- tetragonal Ru2FeO6 in P4_2/mnm, #136: r2SCAN+U ratio of bulk modulus to shear modulus 2.33, longitudinal sound velocity 7.65 km/s, shear-wave speed cs 3.99 km/s, vm 4.47 km/s, Debye temperature TD 607 K, lower limit of lattice thermal conductivity 1.8 W m⁻¹ K⁻¹
- monoclinic AgGeTeO6 in C2/c, #15: DFT (r2SCAN) ratio of bulk modulus to shear modulus 2.32, longitudinal sound velocity 5.38 km/s, shear-wave speed cs 2.82 km/s, vm 3.15 km/s, Debye temperature TD 410 K, lower limit of lattice thermal conductivity 1.2 W m⁻¹ K⁻¹
- tetragonal CuCoZr4 in P4/mcc, #124: DFT (r2SCAN) (remark: metallic, and in good metals electrons carry most of the heat) ratio of bulk modulus to shear modulus 6.67, longitudinal sound velocity 4.34 km/s, shear-wave speed cs 1.53 km/s, vm 1.74 km/s, Debye temperature TD 195 K, lower limit of lattice thermal conductivity 0.58 W m⁻¹ K⁻¹
- MgPd2CuGa2 in P-3m1: DFT (r2SCAN) (remark: metallic, and in good metals electrons carry most of the heat) ratio of bulk modulus to shear modulus 2.58, longitudinal sound velocity 4.02 km/s, shear-wave speed cs 2.03 km/s, vm 2.28 km/s, Debye temperature TD 278 K, lower limit of lattice thermal conductivity 0.76 W m⁻¹ K⁻¹